DFT (PBE) gives TiGe2O6 (C2) (remark: doubtful) a hole mass (harmonic mean over directions) of 4.610 m_e.
PBE+D3(BJ) gives a nanosheet of S6 Sn2 Ti1 (C2/m, No. 12) (1L nanosheet) a hole mass (harmonic mean over directions) of 0.312 m_e.
DFT-LDA predicts that a nanosheet of In2 S1 Se1 (R3m, No. 160) (2 monolayers) has a hole mass (harmonic mean over directions) of 3.295 m_e.
GLLB-SC gives HfTi3O8 (I-42m) (remark: doubtful) a hole mass (harmonic mean over directions) of 1.876 m_e.
revPBE+D3(BJ) gives C1 Ge1 O6 Si1 (P2, No. 3) (remark: doubtful) a hole mass (harmonic mean over directions) of 2.956 m_e.
DFT (PBE) gives Al1 Hf2 Rb1 S6 (P4/mmm, No. 123) (remark: doubtful: the gap is so narrow that the bands may be inverted) a hole mass (harmonic mean over directions) of 0.856 m_e.
DFT-LDA gives a sheet of H2NiO2 (P-3m1) (1 layer) a hole mass (harmonic mean over directions) of 1.213 m_e and a largest spin moment on one atom of 1.581 μB.
r2SCAN+rVV10 gives a nanosheet of Hf1 O3 Sn1 (R-3, No. 148) (1L nanosheet) a hole mass (harmonic mean over directions) of 1.647 m_e.
DFT (PBEsol) predicts that Cd2 Se3 Te1 Zn2 (Cm, No. 8) (remark: doubtful: the gap is so narrow that the bands may be inverted) has a hole mass (harmonic mean over directions) of 0.159 m_e.
r2SCAN meta-GGA predicts that Al2 Ga1 In1 O6 (R3, No. 146) (remark: doubtful) has a hole mass (harmonic mean over directions) of 1.903 m_e.
DFT (PBE) predicts that titanium orthosilicate (P2, No. 3) (remark: doubtful) has a hole mass (harmonic mean over directions) of 2.320 m_e.
rVV10 gives a nanosheet of Hf3 S5 Se1 (Cm, No. 8) (1L nanosheet) a hole mass (harmonic mean over directions) of 0.231 m_e.